DFT results

an extra He atom in amorphous Ti35Si22N43, in one cell, at the most stable site, with nearby atoms N 2.35, Ti 2.42, N 2.45, N 2.46, Si 2.57, N 2.61, Ti 3.02, Ti 3.07 Å away / DFT (r2SCAN) (remark: a most stable site has a host atom moved to another place, and a lower one may have been missed; a learned potential made the glass) / vibrational frequency ν_min of He (lowest of 3 modes, fixed host): 173 1/cm / middle of the three He normal-mode frequencies in a rigid host: 294 1/cm / frequency of the highest of three localized He vibrations with the host held fixed: 527 1/cm